Simulation summary

S segregated at the Σ3 (112)[11̄0] symmetric tilt grain boundary in fcc Cu, substituting for Cu 1.1 Å from the boundary plane, one solute atom per 0.63 nm² by r2SCAN (remark: this method missed its lab check) => segregation energy relative to a substitutional site in bulk Cu (negative = favorable segregation) -0.50 eV